First-principles data

reaction Ru(dmpd)2* + O* → Ru(CH3C(CH)CHC(CH2)CH3)(dmpd)* + OH* on Ru(0001), dmpd: 2,4-dimethylpentadienyl by harmonic transition-state theory on optB88-vdW//rev-vdW-DF2 (remark: the same calculation in rev-vdW-DF2 missed its lab check on barriers; a lower path, on which other bonds change too, may exist) -> base-10 logarithm of the per-site forward rate constant in s⁻¹ at 200 °C and unit coverages 1.7, base-10 logarithm of the per-site forward rate constant in s⁻¹ at 300 °C and unit coverages 3.8, base-10 logarithm of the per-site forward rate constant in s⁻¹ at 400 °C and unit coverages 5.2, 300 °C reverse rate constant per site at unit coverages, log10(k/s⁻¹) -18.0